## Al<sub>2</sub>Cu<sub>9</sub>Ge (space group P4/mmm)
DFT (r2SCAN) results
mean Cu Bader volume: 13.0 Å³
mean Al Bader volume: 7.3 Å³
mean Ge Bader volume: 14.7 Å³